We ran DFT-r2SCAN on an isolated O impurity in Nb3C2 (space group #70) and found that its ΔH_sol(O on C site) is -3.17 eV, its ΔH_sol(O on C site) at saturation is 0.98 eV and its misfit volume of substitutional oxygen on the carbon sublattice is -1.6 Å3.